Q: What does DFT-r2SCAN give for Pd at the Σ9 (221)[1-10] symmetric tilt grain boundary in fcc Cu (one solute atom per 0.77 nm²) (remark: this method missed its lab check)?
A: The E_seg at the most favorable segregation site, relative to a substitutional site in bulk Cu (negative if bound) is -0.11 eV.